Ca2BiSb (R3m), neutral Bi interstitial, 32-atom cell; r²SCAN; density of states within about 0.4 eV of the Fermi energy 0.259 states/eV per atom
L12 NbIr<sub>3</sub>, Ru at the Nb position (Ru<sub>Nb</sub>), 1 out of 8; r2SCAN+rVV10; density of states within about 0.4 eV of the Fermi energy 0.530 states/eV per atom
SrIr2Si2 (I4/mmm), neutral Ir vacancy, 25-atom cell; mBEEF; density of states within about 0.4 eV of the Fermi energy 0.287 states/eV per atom
As1 La2 O2 P1 Pd2 (#99); r²SCAN; density of states within about 0.4 eV of the Fermi energy 0.375 states/eV per atom